{"formula": "V₆AsP", "sg": "Pm3̄", "xc": "optB88-vdW", "remark": "doubtful: it includes the strain energy of another functional's geometry", "energy of mixing from V3P and V3As in the Pm-3n structure [meV/atom]": 6.289}